DFT results

[r2SCAN] monoclinic Na2ZnGeO4 (space group P2/m): rigidity modulus = 72 GPa, Young's modulus E = 182 GPa
[r2SCAN] rhombohedral Y2Ni2Se (space group R-3m): rigidity modulus = 36 GPa, Young's modulus E = 96 GPa